{"formula": "regular Si-Si bond with added H and OH near the interface of nitrided SiO2 on Si(001)", "case": "1.2 Å from interface 1 on the Si side", "xc": "HISS", "remark": "one site in one model; one charge is only metastable; a lower structure may be missing; includes a wider rearrangement of the stack; the same calculation in HSE06 missed its lab check", "energy of the +2/0 charge transition level above the valence-band maximum of silicon [eV]": -0.37, "energy of the +1/0 charge transition level above the valence-band maximum of silicon [eV]": -2.07}
{"formula": "O vacancy near the interface of HfO2/SiO2 on Si(001)", "case": "2.1 Å into the amorphous SiO2 from interface 2, the first interface of SiO2 with HfO2, at a site bonded to 2 Si", "xc": "HSE", "remark": "one site in one model; a metastable level; includes a wider rearrangement of the stack; not converged with the cell's size; this method missed its lab check", "energy of the +2/+1 charge transition level above the valence-band maximum of silicon [eV]": 0.29, "E_CBM(Si) − ε(+2/+1) [eV]": 0.84, "(+2/+1) charge transition level above the VBM of amorphous SiO2 [eV]": 3.94, "conduction band minimum of amorphous SiO2 minus the (+2/+1) charge transition level [eV]": 3.53, "(+2/+1) charge transition level above the VBM of amorphous HfO2 [eV]": 3.48, "conduction band minimum of amorphous HfO2 minus the (+2/+1) charge transition level [eV]": 2.07}